{"compound": "bixbyite indium oxide", "space_group": "Ia-3, cubic", "system": "H_i–Zn_In, charge +1, spin 1/2, on the In site with 6 O at a mean 2.19 Å, about C1 symmetry, nucleus: In with 6 O at 2.12 to 2.27 Å, 2.27 Å from the atom with the most spin", "method": "DD-PBE0 on HSE06 geometries", "C_Q(¹¹⁵In) [MHz]": 189, "net unpaired spin inside the atomic Voronoi polyhedron [electrons]": -0.005}
{"compound": "IGZO (InGaZnO4)", "space_group": "P2/m, monoclinic", "system": "Zn_Ga–Al_Ga, Ga and Zn ordered in rows, charge 0, spin 1/2, about Cs symmetry, nucleus: In with 6 O at 2.15 to 2.23 Å, 4.42 Å from the atom with the most spin, mean of 2 alike", "method": "DD-PBE0 on HSE06 geometries", "remark": "the sign means little, as η is near 1", "C_Q(¹¹⁵In) [MHz]": 153}